Computed values

At the PBEsol on rescaled r2SCAN geometries level, cleavage through a sheet of Ti on Mo sites in the (001) plane of MoSi2 (space group I4/mmm) (C11b structure, 2.44 Ti per nm² or 1 per 4 primitive cells of the plane, neutral cell, cut between atomic planes 1.33 Å apart, with Si outermost on both sides) (remark: not checked against measurements) shows a change in the relaxed work of separation per Ti atom (its segregation energy from the crystal to the new surface, negative if it embrittles) of -0.76 eV, a relative change in the relaxed work of separation (from the pure crystal's) of -5.7 % and a relaxed work of separation (both faces together) of 4.97 J/m².